First-principles data

reaction Rh(acac)3* → Rh(CH3C(O)CC(CH3)O)(acac)2* + H* on Al/Rh-terminated RhAl(110), acac: acetylacetonate by rev-vdW-DF2 => C-H distance in the transition state (breaking bond) 1.75 Å, magnitude of the transition state's imaginary frequency (rigid slab) 778 cm-1, net Bader charge on the adsorbate in the transition state -1.25 e, zero-point correction to the forward barrier -0.15 eV
zinc-blende GaAs (F-43m), O on As's site next to O on As's site, charge +2, atom: As with 4 Ga at 2.44 to 2.56 Å, 3.8 Å from the defect by r2SCAN => Bader charge of As (ground state) -0.66 e, change in the Bader charge of As (from the perfect crystal) 0.01 e